DFT results

Compound	Method	Remark	Energy change on exchange with a surface atom [eV]
a single Mo adatom on Al(111) under 1.5% of biaxial compression	r²SCAN+rVV10	a lower site may have been missed; functionals disagree on its spin	-2.843
single Co adatom on Ta(110) with Ru in a quarter of its top layer	r²SCAN+rVV10	the added element's arrangement is assumed	0.582